Computed values

The band of the O-H stretch of OH bonded to Ru (one mode per cell) at the reacting site after the step O-Ru(C5H5)(CO)2* + H2O → O-Ru(OH)(CO)2* + CpH (earlier: RuCpEt(CO)2 binds at O-H and loses Et as C2H6) on α-cristobalite SiO2(101) surface with 4.9 single silanol groups per nm² (A_cell = 1.6 nm²) was studied in PBEsol (remark: the product may have lower forms), where its mean internuclear distance r of the bonds taking part in the stretch equals 0.971 Å.